[PBEsol ΔSCF on r²SCAN geometries] amorphous Al2O3 layer between (001)-oriented TiN electrodes with an additional 5.2 oxygen atoms per square nanometre, Al atom (bonded to 1 H at 1.68 Å and 3 O at 1.74 to 1.80 Å; bonded to the added H; 2.8 Å into the amorphous Al2O3 from the electrode's outer plane) at H on O's site (1.8 Å into the amorphous Al2O3 from the electrode's outer plane) in a stack (remark: atoms' shifts narrowly missed their lab check; one small model of the interface; the stack has a lower, rebuilt form; the oxide's binding energies are probably too high): Al 2p BE (vs. E_F, calibrated to one measured line) = 74.31 eV